First-principles data

According to r2SCAN+SOC, p-type conduction in Lu1 O4 Y1 (#8) has a Seebeck coefficient S at T = 300 K and doping concentration 1e+18 cm⁻³ of 657 μV/K, a Seebeck coefficient S at T = 300 K and doping concentration 1e+19 cm⁻³ of 460 μV/K, a Seebeck coefficient S at T = 300 K and doping concentration 1e+20 cm⁻³ of 267 μV/K and a Seebeck coefficient S at T = 300 K and doping concentration 1e+21 cm⁻³ of 122 μV/K. At the HSE06+SOC level, electrons in the conduction band of As2 Ca2 Cd1 (#36) shows a Seebeck coefficient S at T = 300 K and doping concentration 1e+18 cm⁻³ of -261 μV/K, a Seebeck coefficient S at T = 300 K and doping concentration 1e+19 cm⁻³ of -119 μV/K, a Seebeck coefficient S at T = 300 K and doping concentration 1e+20 cm⁻³ of -78 μV/K and a Seebeck coefficient S at T = 300 K and doping concentration 1e+21 cm⁻³ of -35 μV/K. According to r2SCAN+SOC, electrons in the conduction band of Hf2 N2 O1 (#139) has a Seebeck coefficient S at T = 300 K and doping concentration 1e+18 cm⁻³ of -495 μV/K, a Seebeck coefficient S at T = 300 K and doping concentration 1e+19 cm⁻³ of -299 μV/K, a Seebeck coefficient S at T = 300 K and doping concentration 1e+20 cm⁻³ of -113 μV/K and a Seebeck coefficient S at T = 300 K and doping concentration 1e+21 cm⁻³ of -14 μV/K. According to HSE06+SOC, electrons in the conduction band of CuAu-ordered Ga$_{0.5}$Al$_{0.5}$As has a Seebeck coefficient S at T = 300 K and doping concentration 1e+18 cm⁻³ of -342 μV/K, a Seebeck coefficient S at T = 300 K and doping concentration 1e+19 cm⁻³ of -166 μV/K, a Seebeck coefficient S at T = 300 K and doping concentration 1e+20 cm⁻³ of -69 μV/K and a Seebeck coefficient S at T = 300 K and doping concentration 1e+21 cm⁻³ of -38 μV/K. At the r2SCAN+SOC level, holes in Ba2Sc2O5 (Pbam) (remark: The holes are so heavy that they may hop rather than move in bands, which the calculation assumes) shows a Seebeck coefficient S at T = 300 K and doping concentration 1e+18 cm⁻³ of 732 μV/K, a Seebeck coefficient S at T = 300 K and doping concentration 1e+19 cm⁻³ of 534 μV/K, a Seebeck coefficient S at T = 300 K and doping concentration 1e+20 cm⁻³ of 336 μV/K and a Seebeck coefficient S at T = 300 K and doping concentration 1e+21 cm⁻³ of 144 μV/K. At the HSE06+SOC level, p-type conduction in F7 Rb3 Si1 (#127) (remark: The holes are so heavy that they may hop rather than move in bands, which the calculation assumes) shows a Seebeck coefficient S at T = 300 K and doping concentration 1e+18 cm⁻³ of 834 μV/K, a Seebeck coefficient S at T = 300 K and doping concentration 1e+19 cm⁻³ of 636 μV/K, a Seebeck coefficient S at T = 300 K and doping concentration 1e+20 cm⁻³ of 437 μV/K and a Seebeck coefficient S at T = 300 K and doping concentration 1e+21 cm⁻³ of 240 μV/K. At the HSE06+SOC level, p-type conduction in Bi3 F1 O4 (#13) shows a Seebeck coefficient S at T = 300 K and doping concentration 1e+18 cm⁻³ of 602 μV/K, a Seebeck coefficient S at T = 300 K and doping concentration 1e+19 cm⁻³ of 404 μV/K, a Seebeck coefficient S at T = 300 K and doping concentration 1e+20 cm⁻³ of 212 μV/K and a Seebeck coefficient S at T = 300 K and doping concentration 1e+21 cm⁻³ of 55 μV/K. At the r2SCAN+SOC level, electrons in the conduction band of La4 O7 Pd1 (#12) (remark: The undoped crystal's own electrons and holes change the coefficient by 10 μV/K or more up to 10¹⁸ per cm³ at 600 K and up to 10¹⁹ at 900 K, and the second set's often at heavier doping and lower temperature too. Those values hang on the gap, and on giving electrons and holes the same relaxation time. r2SCAN usually makes a gap too narrow. HSE06 gives these bands a gap of 2.17 eV) shows a Seebeck coefficient S at T = 300 K and doping concentration 1e+18 cm⁻³ of -540 μV/K, a Seebeck coefficient S at T = 300 K and doping concentration 1e+19 cm⁻³ of -344 μV/K, a Seebeck coefficient S at T = 300 K and doping concentration 1e+20 cm⁻³ of -157 μV/K and a Seebeck coefficient S at T = 300 K and doping concentration 1e+21 cm⁻³ of -35 μV/K. According to r2SCAN+SOC, electrons in the conduction band of In3 S6 Sc1 (#146) has a Seebeck coefficient S at T = 300 K and doping concentration 1e+18 cm⁻³ of -439 μV/K, a Seebeck coefficient S at T = 300 K and doping concentration 1e+19 cm⁻³ of -246 μV/K, a Seebeck coefficient S at T = 300 K and doping concentration 1e+20 cm⁻³ of -90 μV/K and a Seebeck coefficient S at T = 300 K and doping concentration 1e+21 cm⁻³ of -58 μV/K. According to HSE06+SOC, holes in Fe3Al2Si3 (P-1) has a Seebeck coefficient S at T = 300 K and doping concentration 1e+18 cm⁻³ of 490 μV/K, a Seebeck coefficient S at T = 300 K and doping concentration 1e+19 cm⁻³ of 296 μV/K, a Seebeck coefficient S at T = 300 K and doping concentration 1e+20 cm⁻³ of 133 μV/K and a Seebeck coefficient S at T = 300 K and doping concentration 1e+21 cm⁻³ of 33 μV/K. At the r2SCAN+SOC level, p-type conduction in ordered In$_{0.25}$Ga$_{0.75}$Sb (#215) (remark: The undoped crystal's own electrons and holes change the coefficient by 10 μV/K or more up to 10¹⁹ per cm³ at 300 K, up to 10¹⁹ at 600 K and up to 10¹⁹ at 900 K, and the second set's often at heavier doping and lower temperature too. Those values, of which some even have their sign reversed, hang on the gap, and on giving electrons and holes the same relaxation time. r2SCAN can close a real gap) shows a Seebeck coefficient S at T = 300 K and doping concentration 1e+18 cm⁻³ of 56 μV/K, a Seebeck coefficient S at T = 300 K and doping concentration 1e+19 cm⁻³ of 189 μV/K and a Seebeck coefficient S at T = 300 K and doping concentration 1e+20 cm⁻³ of 68 μV/K. According to HSE06+SOC, p-type conduction in Na$_{2}$Mg(SeO$_{4}$)$_{2}$·2H$_{2}$O (#2) (remark: The holes are so heavy that they may hop rather than move in bands, which the calculation assumes) has a Seebeck coefficient S at T = 300 K and doping concentration 1e+18 cm⁻³ of 732 μV/K, a Seebeck coefficient S at T = 300 K and doping concentration 1e+19 cm⁻³ of 534 μV/K, a Seebeck coefficient S at T = 300 K and doping concentration 1e+20 cm⁻³ of 339 μV/K and a Seebeck coefficient S at T = 300 K and doping concentration 1e+21 cm⁻³ of 160 μV/K. At the HSE06+SOC level, electrons in Cs2NaTlF6 (Fm-3m) shows a Seebeck coefficient S at T = 300 K and doping concentration 1e+18 cm⁻³ of -454 μV/K, a Seebeck coefficient S at T = 300 K and doping concentration 1e+19 cm⁻³ of -260 μV/K, a Seebeck coefficient S at T = 300 K and doping concentration 1e+20 cm⁻³ of -97 μV/K and a Seebeck coefficient S at T = 300 K and doping concentration 1e+21 cm⁻³ of -23 μV/K. At the HSE06+SOC level, electrons in the conduction band of Cl1 Lu1 Mo1 O4 (#2) shows a Seebeck coefficient S at T = 300 K and doping concentration 1e+18 cm⁻³ of -568 μV/K, a Seebeck coefficient S at T = 300 K and doping concentration 1e+19 cm⁻³ of -370 μV/K, a Seebeck coefficient S at T = 300 K and doping concentration 1e+20 cm⁻³ of -183 μV/K and a Seebeck coefficient S at T = 300 K and doping concentration 1e+21 cm⁻³ of -53 μV/K. At the r2SCAN+SOC level, electrons in the conduction band of Al1 Cu1 S4 Sn1 (#74) (remark: The undoped crystal's own electrons and holes change the coefficient by 10 μV/K or more up to 10¹⁹ per cm³ at 900 K, and the second set's often at heavier doping and lower temperature too. Those values hang on the gap, and on giving electrons and holes the same relaxation time. r2SCAN usually makes a gap too narrow. HSE06 gives these bands a gap of 1.46 eV) shows a Seebeck coefficient S at T = 300 K and doping concentration 1e+18 cm⁻³ of -522 μV/K, a Seebeck coefficient S at T = 300 K and doping concentration 1e+19 cm⁻³ of -325 μV/K, a Seebeck coefficient S at T = 300 K and doping concentration 1e+20 cm⁻³ of -139 μV/K and a Seebeck coefficient S at T = 300 K and doping concentration 1e+21 cm⁻³ of -31 μV/K. At the r2SCAN+SOC level, p-type conduction in Ag1 Ba1 S3 Sc1 (#11) (remark: The undoped crystal's own electrons and holes change the coefficient by 10 μV/K or more up to 10¹⁸ per cm³ at 900 K, and the second set's often at heavier doping and lower temperature too. Those values hang on the gap, and on giving electrons and holes the same relaxation time. r2SCAN usually makes a gap too narrow. HSE06 gives these bands a gap of 1.66 eV) shows a Seebeck coefficient S at T = 300 K and doping concentration 1e+18 cm⁻³ of 514 μV/K, a Seebeck coefficient S at T = 300 K and doping concentration 1e+19 cm⁻³ of 319 μV/K, a Seebeck coefficient S at T = 300 K and doping concentration 1e+20 cm⁻³ of 146 μV/K and a Seebeck coefficient S at T = 300 K and doping concentration 1e+21 cm⁻³ of 29 μV/K. According to r2SCAN+SOC, p-type conduction in F6 O1 Zn4 (#137) has a Seebeck coefficient S at T = 300 K and doping concentration 1e+18 cm⁻³ of 761 μV/K, a Seebeck coefficient S at T = 300 K and doping concentration 1e+19 cm⁻³ of 563 μV/K, a Seebeck coefficient S at T = 300 K and doping concentration 1e+20 cm⁻³ of 366 μV/K and a Seebeck coefficient S at T = 300 K and doping concentration 1e+21 cm⁻³ of 184 μV/K. At the HSE06+SOC level, p-type conduction in defect chalcopyrite HgAl$_{2}$Te$_{4}$ shows a Seebeck coefficient S at T = 300 K and doping concentration 1e+18 cm⁻³ of 393 μV/K, a Seebeck coefficient S at T = 300 K and doping concentration 1e+19 cm⁻³ of 221 μV/K, a Seebeck coefficient S at T = 300 K and doping concentration 1e+20 cm⁻³ of 123 μV/K and a Seebeck coefficient S at T = 300 K and doping concentration 1e+21 cm⁻³ of 48 μV/K. According to r2SCAN+SOC, p-type conduction in Bi4 O4 Se3 (#38) (remark: The undoped crystal's own electrons and holes change the coefficient by 10 μV/K or more up to 10¹⁹ per cm³ at 600 K and up to 10¹⁹ at 900 K, and the second set's often at heavier doping and lower temperature too. Those values hang on the gap, and on giving electrons and holes the same relaxation time. r2SCAN usually makes a gap too narrow. HSE06 gives these bands a gap of 0.71 eV) has a Seebeck coefficient S at T = 300 K and doping concentration 1e+18 cm⁻³ of 509 μV/K, a Seebeck coefficient S at T = 300 K and doping concentration 1e+19 cm⁻³ of 312 μV/K, a Seebeck coefficient S at T = 300 K and doping concentration 1e+20 cm⁻³ of 125 μV/K and a Seebeck coefficient S at T = 300 K and doping concentration 1e+21 cm⁻³ of 12 μV/K. According to r2SCAN+SOC, p-type conduction in enargite-type Cu$_{3}$PS$_{4}$ (remark: The undoped crystal's own electrons and holes change the coefficient by 10 μV/K or more up to 10¹⁸ per cm³ at 900 K, and the second set's often at heavier doping and lower temperature too. Those values hang on the gap, and on giving electrons and holes the same relaxation time. r2SCAN usually makes a gap too narrow. HSE06 gives these bands a gap of 2.24 eV) has a Seebeck coefficient S at T = 300 K and doping concentration 1e+18 cm⁻³ of 566 μV/K, a Seebeck coefficient S at T = 300 K and doping concentration 1e+19 cm⁻³ of 371 μV/K, a Seebeck coefficient S at T = 300 K and doping concentration 1e+20 cm⁻³ of 194 μV/K and a Seebeck coefficient S at T = 300 K and doping concentration 1e+21 cm⁻³ of 76 μV/K. At the HSE06+SOC level, holes in BaPt2P3 (P21/c) shows a Seebeck coefficient S at T = 300 K and doping concentration 1e+18 cm⁻³ of 413 μV/K, a Seebeck coefficient S at T = 300 K and doping concentration 1e+19 cm⁻³ of 226 μV/K, a Seebeck coefficient S at T = 300 K and doping concentration 1e+20 cm⁻³ of 115 μV/K and a Seebeck coefficient S at T = 300 K and doping concentration 1e+21 cm⁻³ of 54 μV/K. At the r2SCAN+SOC level, p-type conduction in double perovskite Ca$_{2}$GaTaO$_{6}$ (remark: The holes are so heavy that they may hop rather than move in bands, which the calculation assumes) shows a Seebeck coefficient S at T = 300 K and doping concentration 1e+18 cm⁻³ of 762 μV/K, a Seebeck coefficient S at T = 300 K and doping concentration 1e+19 cm⁻³ of 564 μV/K, a Seebeck coefficient S at T = 300 K and doping concentration 1e+20 cm⁻³ of 367 μV/K and a Seebeck coefficient S at T = 300 K and doping concentration 1e+21 cm⁻³ of 182 μV/K. At the HSE06+SOC level, electrons in the conduction band of Sn1 Sr2 (#62) shows a Seebeck coefficient S at T = 300 K and doping concentration 1e+18 cm⁻³ of -343 μV/K, a Seebeck coefficient S at T = 300 K and doping concentration 1e+19 cm⁻³ of -163 μV/K, a Seebeck coefficient S at T = 300 K and doping concentration 1e+20 cm⁻³ of -86 μV/K and a Seebeck coefficient S at T = 300 K and doping concentration 1e+21 cm⁻³ of -33 μV/K. At the r2SCAN+SOC level, electrons in NiAs-type MgTe (P63/mmc) shows a Seebeck coefficient S at T = 300 K and doping concentration 1e+18 cm⁻³ of -398 μV/K, a Seebeck coefficient S at T = 300 K and doping concentration 1e+19 cm⁻³ of -208 μV/K and a Seebeck coefficient S at T = 300 K and doping concentration 1e+20 cm⁻³ of -66 μV/K.